{"formula": "TaSi3C4", "sg": "#156", "xc": "TPSS", "density of states within about 0.2 eV of the Fermi level [states/eV per atom]": 0.294}
{"formula": "ordered Mg0.5Zn0.5Se", "sg": "#156", "xc": "DFT (PBE)", "volume [Å³ per atom]": 25.3}
{"formula": "In2B4N3P3", "sg": "Amm2", "case": "at 6 GPa", "xc": "PBE+D3(BJ)", "volume [Å³ per atom]": 13.2}
{"formula": "ordered As2Se1.5S1.5", "case": "ultrathin sheet, uniaxially strained by +1% along a shortest lattice vector", "xc": "PBE0@PBE", "remark": "doubtful", "electron affinity [eV]": 3.02}